Computed values

Formula, Space group, System, Functional, Remark, Result
clean Cu(111) surface, -, "reaction [CHO2]* + Hf(NMe2)4 → NMe2* + [CHO2]Hf(NMe2)3* (Hf(NMe2)4 = tetrakis(dimethylamido)hafnium) at a full inhibitor layer of HCOOH (bound by HCOOH → CHO2* + ½ H2; 6.7 per nm²), simulation cell cross-section 1.48 nm²", rev-vdW-DF2//r2SCAN+rVV10, "not checked against measurements; from a constrained structure, not a true saddle", transition-state energy (relative to the separated reactants) 0.30 eV; activation barrier (from the adsorbed state) 1.12 eV
titanium carbide, Fm3̄m, "(100) cleavage, cleaved between atomic layers 2.16 Å apart, each surface terminated by both Ti and C", DFT (r2SCAN), -, "rigid separation energy (at a rigid opening of 1.4 Å) 3.112 J/m²; rigid separation energy (at a rigid opening of 1.9 Å) 3.497 J/m²; rigid separation energy (at a rigid opening of 2.6 Å) 3.714 J/m²; rigid separation energy (at a rigid opening of 3.6 Å) 3.804 J/m²; rigid separation energy (rigidly separated, far apart) 3.830 J/m²"
gaseous RuOBr, -, name: bromooxoruthenium, binary-encounter-Bethe (BEB) theory on Hartree-Fock orbitals with an ωB97M-V threshold, not checked against measurements; its ionization threshold is unsure; Hartree-Fock's electronic state may differ from DFT's; a ground state's spin is unsure, total electron-impact ionization cross section at 10 eV 0.0348 Å²; total electron-impact ionization cross section at 12 eV 0.513 Å²; total electron-impact ionization cross section at 15 eV 1.79 Å²; total electron-impact ionization cross section at 20 eV 3.99 Å²; total electron-impact ionization cross section at 30 eV 6.89 Å²; total electron-impact ionization cross section at 50 eV 9.19 Å²
a-SiO₂ at a surface coverage of 4.1 OH/nm², -, "reaction O-H* + SiMe3(NHSiMe3) → O-SiMe2(NHSiMe3)* + CH4 (first ligand exchange), slab area 1.45 nm² per cell", HSE06-D3(BJ)//r2SCAN+rVV10, r2SCAN+rVV10 missed its lab check on barriers; one patch of a glass that a learned potential made, "activation barrier (from the adsorbed state) 1.63 eV; transition-state energy (relative to the separated reactants) 0.32 eV; reverse barrier (from the adsorbed products) 2.50 eV; overall barrier (largest rise from any state to a later one, desorption included) 1.63 eV"
fluorinated α-Al₂O₃(0001) with 10.2×10¹⁴ F/cm², -, "reaction Al* + 3 F* + 2 HCOOH(g) → Al vacancy + AlF(HCOO)2(g) + 2 HF(g) at a top Al atom (originally bonded to 3 F and 3 O), with surface reconstruction, 1.37 nm² surface cell", rev-vdW-DF2//r2SCAN+rVV10, "r2SCAN+rVV10 missed its lab check on which materials etch; the starting site has a lower form; the surface has many rebuilt forms, and lower ones may exist", overall reaction energy per atom removed 3.94 eV
decomposition of surface-bound RuO₂ to surface-bound RuO and O on Ru(0001) with 5.9 coadsorbed N atoms per nm², -, cell cross-section 1.02 nm^2, rev-vdW-DF2, this method missed its lab check on clean surfaces' barriers; any barrier to entering the layer is left out, energy of the transition state relative to the gas-phase reactant -3.63 eV
"Br atom transfer from adsorbed SiBr₂ to the Si-terminated (112) surface of tetragonal WSi₂, leaving SiBr*", -, -, harmonic transition-state theory on rev-vdW-DF2, this method missed its lab check on barriers, "log10 of the forward rate constant in s⁻¹ (200 °C) 10.7; log10 of the forward rate constant in s⁻¹ (300 °C) 11.0; log10 of the forward rate constant in s⁻¹ (400 °C) 11.2; log10 of the backward rate constant in s⁻¹ (300 °C, per site at unit coverages) 8.3; log10 of the reaction probability per collision from the gas (300 °C) 0.0"
one Al atom on a substrate-free 1H-MoS₂ single layer with an isolated S vacancy in the upper atomic plane of S, -, adatom binding site reached from the lower side, r2SCAN+rVV10, this method missed its lab check, height above the sheet's mid-plane -3.28 Å